rock-salt RbF (Fm-3m): calculated and measured properties

Transverse speed of sound: calculated: PET-OMAD-S (machine-learned potential) 1.949 km/s; vdW-DF-cx 1.93 km/s; PBE 1.904 km/s; optB88-vdW 1.97 km/s; PBEsol 1.917 km/s; SCAN 1.93 km/s; LAK 2.03 km/s; LDA 1.975 km/s; revPBE+D3 1.87 km/s; r2SCAN 1.91 km/s; MACE-MPA-0 (machine-learned potential) 1.859 km/s; rev-vdW-DF2 1.96 km/s; revTPSS 1.92 km/s; vdW-DF3-opt2 1.97 km/s | measured: 1.82 km/s (rock salt, polycrystal); 1.828 km/s (rock salt, 295 K, Hill average of single-crystal constants, ultrasonic pulse)
C11: calculated: PBE0 54 GPa; revPBE 35.6 GPa; r2SCAN 64.8 GPa; PBE 50.1 GPa; r2SCAN+rVV10 73.2 GPa; RPBE 34.6 GPa; LDA 82.7 GPa; vdW-DF-cx 58.1 GPa; SCAN 69.76 GPa; LAK 78.5 GPa; rVV10 70.3 GPa; r2SCAN+D3 70.1 GPa; AM05 48 GPa; HSE06 53.5 GPa | measured: 55.2 GPa (NaCl type, single crystal, 298 K); 55.3 GPa (295 K)
Young's modulus: calculated: HSEsol 38.6 GPa; r2SCANh 37.3 GPa; LAK 42.4 GPa; PBE0 35.6 GPa; LDA 43.5 GPa; PBE 33.89 GPa; optB88-vdW 38.8 GPa; r2SCAN+D4 37.2 GPa; HSE06 35.5 GPa; PBEsol 37.2 GPa; r2SCAN 36.7 GPa; B3LYP 35.4 GPa; revTPSS 34.7 GPa; revPBE 28.1 GPa | measured: 33.35 GPa (NaCl structure, polycrystal, 298 K, Voigt-Reuss-Hill average of single-crystal constants, from single-crystal elastic constants)